First-principles data

At the r2SCAN+rVV10 level, the P4₂/mnm RuO₂ (100)/Fd-3m Bi₂Sn₂O₇ (110) interface (remark: this method failed a lab check: work of separation) shows a work of interfacial separation of 0.876 J/m². At the r2SCAN+rVV10 level, Pnna BiNbO4(010) on C2/c SnNb2O6(100) shows a work of interfacial separation of 1.69 J/m², a minimum atom–atom distance between film and substrate of 2.12 angstrom and a potential step due to the interface dipole of -1.55 eV. According to r2SCAN+rVV10, F-43m BP(110) on P21/c LaTaO4(100) has a work of interfacial separation of 0.764 J/m², a minimum atom–atom distance between film and substrate of 1.46 angstrom and a potential step due to the interface dipole of 1.89 eV. At the r2SCAN+rVV10 level, the Cmcm Zr₃AlN (010)/4H SiC (10-10) interface (remark: this method failed a lab check: work of separation) shows a work of interfacial separation of 4.05 J/m². According to r2SCAN+rVV10, the Fm-3m SrO (100)/P4₂/mnm SnO₂ (100) interface has a work of interfacial separation of 0.560 J/m², a minimum atom–atom distance between film and substrate of 2.61 angstrom and a potential step due to the interface dipole of -1.91 eV. According to r2SCAN+rVV10, Fm-3m Au(100) on P4/nmm LaOBr(001) (remark: this method failed a lab check: work of separation) has a work of interfacial separation of 0.417 J/m². According to r2SCAN+rVV10, the P2/c ScNbO₄ (110)/Ia-3 Lu₂O₃ (110) interface has a work of interfacial separation of 2.74 J/m², a minimum atom–atom distance between film and substrate of 1.98 angstrom and a potential step due to the interface dipole of 1.69 eV. According to r2SCAN+rVV10, the Fm-3m Cu (100)/Fm-3m VN (100) interface, lattice match 2 has a work of interfacial separation of 1.79 J/m², a minimum atom–atom distance between film and substrate of 2.04 angstrom and a contact potential difference of 0.883 eV. At the r2SCAN+rVV10 level, the F-43m ZnSe (110)/R-3m CaCN₂ (11-20) interface, lattice match 2 shows a work of interfacial separation of 0.773 J/m², a minimum atom–atom distance between film and substrate of 2.08 angstrom and a potential step due to the interface dipole of 2.11 eV. According to r2SCAN+rVV10, the P6₃mc BeO (10-10)/I4₁/amd Mg₂NF (001) interface has a work of interfacial separation of 1.29 J/m², a minimum atom–atom distance between film and substrate of 1.78 angstrom and a potential step due to the interface dipole of 1.19 eV. According to r2SCAN+rVV10, the Im-3m Cs (100)/P4/mmm TiAlN₂ (001) [rock salt (100)] interface has a work of interfacial separation of 0.278 J/m², a minimum atom–atom distance between film and substrate of 3.53 angstrom and a contact potential difference of 0.387 eV. According to r2SCAN+rVV10, P4/nmm LaOCl(001) on Cmcm SnSe(010) has a work of interfacial separation of 0.241 J/m², a minimum atom–atom distance between film and substrate of 3.25 angstrom and a potential step due to the interface dipole of -0.266 eV. According to r2SCAN+rVV10, I41/a CaMoO4(001) on I-4 Cu2ZnSnS4(001), fit 2 has a work of interfacial separation of 0.696 J/m², a minimum atom–atom distance between film and substrate of 2.08 angstrom and a potential step due to the interface dipole of -0.517 eV. According to r2SCAN+rVV10, Fd-3m YNi2(100) on Fm-3m LiCl(100) (remark: this method failed a lab check: work of separation) has a work of interfacial separation of 0.654 J/m². At the r2SCAN+rVV10 level, Pm-3m Ba3SnO(110) on Fm-3m HfB12(100) shows a work of interfacial separation of 1.32 J/m², a minimum atom–atom distance between film and substrate of 2.56 angstrom and a contact potential difference of -2.84 eV. At the r2SCAN+rVV10 level, the Fm-3m CoSi₂ (111)/Fm-3m CaO (100) interface (remark: this method failed a lab check: work of separation) shows a work of interfacial separation of 1.15 J/m².